Mg₂YAg in #63, scandium incorporated on the yttrium sublattice, 1 out of 8; HSE06; DOS within ~0.4 eV of E_F 0.518 states/eV per atom
beta-GaSe in P63/mmc, Ir substituting for Ga, 1 in 16; rVV10 (remark: doubtful); substitution energy E_sub 2.36 eV
Ba₂AuSi(112̄0) in #160, thickness t = 6.7 Å; r2SCAN; surface energy γ 0.53 J m⁻²
CoSn₄ in #142; BEEF-vdW (remark: doubtful: it includes the strain energy of another functional's geometry); formation energy from the elements 0.02 eV/atom
MgY₃N in #167; SevenNet-l3i5 (machine-learned potential) (remark: doubtful); bulk modulus B_0 75 GPa
Mg₃Hf₂TiN₆ in #12; HSE06; shortest interatomic contact 2.098 Å
Sc₆Se₅S in #12; r2SCAN; volume per atom 20.1 Å3/atom
PdAu₂In in #119, magnesium incorporated on the indium sublattice, 1 out of 8; r2SCAN; lattice parameter along the a axis 4.131 Å; c-axis length 8.131 Å; average distance from the dopant site to its 12 nearest neighbors 2.881 Å; change in cell volume per atom -0.684 %
CdSn₅Te₆ in #12, neutral hydrogen interstitial, supercell size: 36 atoms; r2SCAN; maximum displacement of a host atom from its unrelaxed position 0.336 Å
Cd3ZnSe3Te in R3m, neutral Te vacancy, 32-atom cell; sX-LDA; calculated maximum gap around the Fermi energy 1.741 eV; calculated energy separation between the highest filled and lowest empty states 1.741 eV
BaPdAg₂In₄(101̄0) in #166, thickness t = 4.0 Å; r2SCAN; surface energy γ 0.76 J m⁻²
LiF2H in R-3m, S substituting for F, 1 in 16; HSE06; calculated maximum gap around the Fermi energy 5.468 eV; calculated energy separation between the highest filled and lowest empty states 0.000 eV; total spin magnetic moment of the cell 1 Bohr magnetons; largest single-site spin moment (m_max) 0.562 Bohr magnetons
ordered Si₀.₅Ge₀.₅(010) in #58, 11.8 Å thick hydrogen-passivated film; rMS-RPBEl; E_vac − E_VBM 4.51 eV
Al2BP3 in Cm, neutral Al vacancy (site 2 of 4), 72-atom cell; r2SCAN; avg. 1NN radial relaxation around the defect (+ outward, − inward) -0.217 Å; maximum displacement of a host atom from its unrelaxed position 0.779 Å
Ti2TaCo8Al in Pmm2; r2SCAN (remark: doubtful); lattice parameter along the a axis 4.709 Å; unit-cell edge length b 4.716 Å; c-axis length 6.677 Å
η-carbide-type Ti₄Cu₂O; HISS; largest single-site spin moment (m_max) 0.563 Bohr magnetons
AuZn5 in P21/m, (100) surface, 7.7 Å film; r2SCAN; average nearest-neighbor distance ⟨d_NN⟩ 2.639 Å; film thickness (nucleus to nucleus) 5.750 Å; shortest interatomic contact 2.609 Å
Sc₃CuZn₃Si₂ in #189; vdW-DF-cx; DOS within ~0.4 eV of E_F 0.318 states/eV per atom
Ca₂La₃Sn₃ in #193, neutral calcium vacancy, supercell size: 32 atoms; r²SCAN+rVV10; DOS within ~0.4 eV of E_F 0.417 states/eV per atom
MnCo₂Al in #123, neutral cobalt vacancy, supercell size: 32 atoms; PBEsol; DOS within ~0.4 eV of E_F 0.758 states/eV per atom; spin polarization ratio near the Fermi energy 47.27 %; total spin magnetic moment of the cell 29.97 Bohr magnetons; largest single-site spin moment (m_max) 2.743 Bohr magnetons
Hf₄CuGa(101) in #124, thickness t = 4.0 Å; PET-OMat-S (machine-learned potential); surface energy γ 1.70 J m⁻²
SnSi₁₁ in #6, arsenic incorporated on the silicon sublattice (site 6 of 11), 1 out of 22; HSE06; calculated energy separation between the highest filled and lowest empty states 0.000 eV
InAl₂N₃ in #44, neutral nitrogen vacancy (next to 2 Al), supercell size: 54 atoms; vdW-DF2; total spin magnetic moment of the cell 1 Bohr magnetons; largest single-site spin moment (m_max) 0.048 Bohr magnetons
V₁₂ZnHg₃N₂ in #107; PBEsol; volume per atom 12.9 Å3/atom
Sc₂Ru₃Co in #166, iron incorporated on the cobalt sublattice, 1 out of 4; PET-OMat-S (machine-learned potential); substitution energy E_sub 0.13 eV
SrIn₆Ga₂ in #123, thallium incorporated on the gallium sublattice, 1 out of 8; vdW-DF2 (remark: doubtful: it includes the strain energy of another functional's geometry); substitution energy E_sub 0.41 eV
Zr₆RuBi₂ in #157, niobium incorporated on the zirconium sublattice (14-fold site), 1 out of 18; PBEsol; DOS within ~0.4 eV of E_F 0.896 states/eV per atom
Hf₆In₂N(0001) in #164, thickness t = 15.3 Å; LDA (remark: doubtful: it includes the strain energy of another functional's geometry); surface energy γ 1.99 J m⁻²
ordered Ta₁.₅Nb₁.₅Pt in #155; MS2; volume per atom 17.1 Å3/atom
Bi₃Te₄ in #166, 2D slab, 2-layer stack; rVV10 (remark: doubtful); DOS within ~0.2 eV of E_F 0.437 states/eV per atom
Ba2MgO3 in C2/c; MACE-MPA-0 (machine-learned potential); formation energy from the elements -2.65 eV/atom
Sr4Zn3Ge in Pmm2, neutral Zn interstitial, 32-atom cell; vdW-DF; DOS within ~0.4 eV of E_F 0.695 states/eV per atom